ClLuSe in Pmmn; LDA (remark: doubtful); electron band mass: 0.48 m_0
cyanobenzene in Pc; r2SCAN+D3(BJ); electron band mass: 2.21 m_0